Computed values

RuAl (space group Pm-3m), randomly placed Pt atoms on Ru sites, 11.8 per 100 lattice sites, or 24% of the Ru sites by LDA on PBEsol geometries => g(E_F), electronic density of states per atom at the Fermi level 0.52 states/(eV atom)
aqueous cleavage of the Ga-O bond of Ga(OH)2(H2O)-OZn(OH)(H2O)2 (a cluster model of an oxide of In, Ga, Zn or Sn, such as IGZO or ITO) by oxalic acid, 3 further explicit waters, etchant at 1 mol/L, an alternative to the lowest path found, a path on which the metal first binds the new group by ωB97M-V/SMD//B3LYP-D4 (remark: this method missed its lab check; rough, as a constrained structure stands in for a saddle; the metal has fewer neighbors than in many solids, so may react far more easily than its film; the metal may hold too few waters; ωB97M-V's barriers on metals are below measured ones; forms with a further bridge, which can be much lower, were left out) => Gibbs free energy barrier at 25 °C (largest rise from the reactants or any preceding minimum) 66.3 kJ mol⁻¹
4H-SiC, H_i–Sc_Si complex, on the quasi-cubic site of Si, net spin 1 μB at charge -1 and 0 μB at charge -2, in a metastable form at charge -1 by r2SCAN + one-dimensional multiphonon theory with HSE06 coupling (remark: one charge is never the lowest (negative U); such values missed their lab check badly, and real capture can be far faster) => direct MPE electron capture cross section at room temperature (initial charge -1) 3.9e-21 cm²
AlN(0001), with three F for every four top Al atoms, C atom (in CH3; bonded to 3 H, and to Al of the surface) of reacted InMe3 (split into C2H6In (on Al and F) and CH3 (on Al)), coverage 1.00 per nm² by r2SCAN on r2SCAN+rVV10 geometries (remark: the slab has an unscreened polarization field; other products may be lower) => ground-state q_Bader(C) -0.70 e, net Bader charge of the core-ionized carbon atom, core-hole charge included -1.39 e, number of electrons gained by the adsorbate on core-hole formation from Bader analysis, which overestimates the charge transfer 0.20
adsorbate-free GaN(10-10), ordered monolayer of the phosphonic acid C6H2F5O3P (R-PO(OH)2 → RPO3H* + H*, R = pentafluorophenyl, H* on a surface anion), 4.06 molecules per nm², 2 per cell by rev-vdW-DF2 (remark: not checked against measurements; protons moved, so the layer isn't quite the equation's product) => SAM formation energy per molecule vs the unfunctionalized surface and gas-phase precursor (negative if exothermic) -4.56 eV, reaction energy per unit area relative to the uncoated surface and gas-phase molecules (negative = favorable) -18.5 eV/nm²
C substituting for Si at the metastable form of the coincidence interface of Si-terminated NiSi2(111) with O-terminated α-quartz SiO2(0001), one solute atom per 0.88 nm², matched at 7:4 surface cells, rotated by 19.1°, SiO2 strained by 2.4% and 2.4% by RPBE (remark: the same calculation in r2SCAN missed its lab check; an idealized interface, with no sites tried inside the SiO2; the partner has distorted; the clean interface may be only metastable; a lower, rearranged form isn't counted; may depend strongly on the coverage; the conductor would break within itself first; the fracture surfaces are metastable; the bare oxygen-rich face may have a lower form) => free-surface minus interface segregation energy per solute atom (Rice-Wang, negative = embrittling), with the solute on the NiSi2 fracture surface -0.54 eV
zinc-blende GaAs (space group F-43m), Te_As–O_As complex, charge +1, spin 1/2, about C1 symmetry, nucleus: Ga with 4 As at 2.45 Å, 4.05 Å from the atom with the most spin, the higher in isotropic coupling's size of 2 such by DD-PBE0 on HSE06 geometries (remark: this charge is never the stable one; the isotropic part lacks core polarization) => A_iso(⁶⁹Ga) 119 MHz, Ga-69 dipolar hyperfine constant A_dip (A∥ = A_iso + 2A_dip) 5.11 MHz
otherwise H-covered Si(110), gain peak (mostly the Si-H stretch of SiH3 bonded to Si; the higher in wavenumber of 2 such) in the infrared difference spectrum (after less before, reacting groups only, field normal to the surface, 20 cm-1 line width) of the step SiH3CH3(g) → SiH3* + CH3* (at two bonded surface atoms (bare Si and bare Si)), 1.3 nm² cell by r2SCAN+rVV10 (remark: the product may have lower forms) => harmonic frequency 2240 cm^-1
reaction TiCpCl3* → TiCl3* + (Cp)* on Al-terminated Al3Ti(110) precovered with 7.1 CH3 per nm², 1.4 nm² cell by RPBE//rev-vdW-DF2 (remark: the layer has a lower arrangement that the search missed; the program warned about an electronic state; the layer rearranges into a lower form than its reference; the search may have missed a lower arrangement of the layer; the layer is metastable; only an estimate, as no saddle converged; it binds differently on the clean surface; the clean surface's value is doubtful) => difference in gas-referenced transition-state energy between the covered and clean surfaces (covered − clean) 4.25 eV
adsorbate-free (100) surface of Si0.5Ge0.5 with p(2×2)-ordered tilted dimers, C atom (bonded to 3 H and C; one of 2 alike) of intact adsorbed acetylacetone (enol), coverage 0.82 per nm² by HSE06 ΔSCF on r2SCAN+rVV10 geometries (remark: one random arrangement of the alloy) => C 1s core ionization energy (relative to the vacuum level of the surface with no adsorbate, calibrated using one experimental peak) 289.59 eV
a-Al3O3N, one Ne atom, at one cell's lowest site, centred 2.24 Å from the nearest atom of the undisturbed glass, closest contact Ne to O 2.38 Å, at rest by r2SCAN+rVV10 (remark: a learned potential made the glass) => Ne Bader charge -0.07 e, largest single-atom displacement of the glass network 0.22 Å, glass strain energy 0.17 eV
cubic Y2O3 (space group Ia-3), Ti on Y's site, on the Y site with 6 O neighbours at a mean 2.28 Å, net spin 0 μB at charge +1 and 1 μB at charge 0 by DFT-r2SCAN (remark: such values missed their lab check) => Franck–Condon energy E_FC in final charge state +1, from the ground-state geometry of initial charge state 0 1.13 eV, Huang–Rhys factor on the q = +1 potential energy surface, starting from the q = 0 structure 19, ħω_eff, charge state q = +1, along the +1/0 configuration coordinate 57 meV, Franck–Condon energy E_FC in final charge state 0, from the ground-state geometry of initial charge state +1 1.10 eV, Huang–Rhys factor on the q = 0 potential energy surface, starting from the q = +1 structure 19, ħω_eff, charge state q = 0, along the +1/0 configuration coordinate 53 meV
HfO2(-111) (monoclinic, clean surface), N atom (bonded to 2 C and Ta, and to Hf of the surface; one of 2 alike) of intact adsorbed Ta(NMe2)5, coverage 0.76 per nm² by PBEsol ΔSCF on r2SCAN+rVV10 geometries (remark: not checked against measurements; partly dissociated, with a bond stretched by over 18%) => N 1s binding energy shift with respect to N bonded to 2 C and Ta in gaseous pentakis(dimethylamido)tantalum, average of 5 such atoms -0.07 eV
a-Ga2O3, one Kr atom, at one cell's lowest site, centred 2.58 Å from the nearest atom of the undisturbed glass, closest contact Kr to O 2.89 Å, at rest by r2SCAN+rVV10 (remark: a learned potential made the glass) => Kr Bader charge 0.00 e, largest single-atom displacement of the glass network 0.32 Å, glass strain energy 0.20 eV
α-cristobalite SiO2(101) surface with 4.9 single silanol groups per nm², band of the symmetric C-H stretch of CH3 bonded to Si (3 modes per cell) at the reacting site after the step O-H* + SiMe3(NMe2) → O-SiMe3* + HNMe2, 1.6 nm² cell by rev-vdW-DF2 (remark: the product may have lower forms) => average interatomic distance in the bonds that stretch 1.103 Å
amorphous In-Zn oxide (In:Zn = 1:3), O atom (bonded to 3 In and 1 Zn; to 2 In and 2 Zn without the defect; 2.99 Å from the defect) at an O vacancy holding two H (charge 0; as two H on metals; the missing O was bonded to 3 In and 1 Zn; nearest metals In at 1.7 Å, Zn at 2.3 Å, In at 2.4 Å, In at 2.7 Å and In at 3.6 Å) by HSE06 on r2SCAN geometries (remark: such values missed their lab check; a learned potential made the glass) => ¹⁷O QCC (C_Q) 2.86 MHz
B diffusion along the coincidence interface of Mo(110) with Ti-terminated TiN(111), matched at 14:13 surface cells, rotated by 0.8°, TiN strained by 0.2% and -2.7% by DFT-r2SCAN (remark: this method missed its lab check; an idealized interface) => B_i migration barrier, [-111] direction 2.25 eV, B_i migration barrier, [1-12] direction 2.25 eV
amorphous multicomponent oxide with In, Ga and Zn cations in a mole ratio of 5:1:3, In atom (bonded to 5 O and 1 H; to 5 O without the defect; 1.94 Å from the defect) at an O vacancy holding two H (charge 0; as two H on metals; the missing O was bonded to 2 In and 2 Zn; nearest metals In at 2.1 Å, Zn at 2.3 Å, In at 2.4 Å, Zn at 2.6 Å and Zn at 3.7 Å) by HSE06 on r2SCAN geometries (remark: such values missed their lab check, which had only other elements; a learned potential made the glass) => C_Q (e²qQ/h) of ¹¹⁵In 199 MHz
zinc-blende BP, Sc_B by DFT-r2SCAN => unpaired electron count at charge +2 0.0, unpaired electron count at charge +1 1, unpaired electron count at charge 0 0.0, on-site magnetic moment of Sc in the +1 charge state, integrated over the PAW sphere 0.07 Bohr magnetons
hydroxylated anatase TiO2(001), with 4.7 terminal OH per nm², N atom (bonded to 2 C, and to Ti of the surface) of intact adsorbed pyridine, coverage 0.78 per nm² by r2SCAN ΔSCF on r2SCAN+rVV10 geometries (remark: not checked against measurements; the real surface's full reconstruction is left out) => N 1s binding energy shift referenced to N bonded to 2 C in gaseous C5H5N 0.42 eV, initial-state part of the N 1s shift (relative to N bonded to 2 C in gaseous pyridine) 2.02 eV, final-state (screening) part of the N 1s shift (relative to N bonded to 2 C in gaseous pyridine) -1.60 eV
As on Si's site near the interface of SiO2 on Si0.75Ge0.25(001) strained to Si, 1.2 Å into the amorphous SiO2 from interface 1, at a site bonded to 4 O by HISS (remark: one site in one model; shallow levels aren't counted; includes a wider rearrangement of the stack; the defect moves or rebonds away from this site) => energetically favoured charge state with E_F at the top of the Si0.75Ge0.25 valence band 1 e, stable charge q at the Si0.75Ge0.25 conduction-band edge Fermi level position -1 e
the reaction 5 Mo(C6H6)2(g) + Si3H8(g) → Mo5Si3(s) + 10 C6H6(g) + 4 H2(g) by ωB97M-V with measured sublimation enthalpies and rev-vdW-DF2's formation energy of the solid (remark: this method missed its lab check) => ΔH_298K for the reaction -14.65 eV
SiO2/4H-SiC(1-100) stack, Si atom (bonded to 2 O at 1.64 to 1.66 Å, 1 C at 1.97 Å and 1 Si at 2.48 Å; 1.4 Å from the defect's centre; 1.6 Å into the amorphous SiO2 from the interface) at an O vacancy (charge 0; 2.6 Å into the amorphous SiO2 from the interface) in a stack by HSE06 ΔSCF (remark: atoms' shifts narrowly missed their lab check; one small model of the interface; the frozen core made Si's shifts 12% too large in test molecules) => Si 2p core-level shift relative to the same atom in the defect-free structure -0.47 eV
A-La2O3, C_O, net spin 1 μB at charge +1 and 2 μB at charge 0, in a metastable form at charge 0 by HISS (remark: one charge is never the lowest (negative U); this method missed its lab check) => (+/0) defect level above the top of the valence band 5.00 eV, (+/0) defect level below the bottom of the conduction band 0.89 eV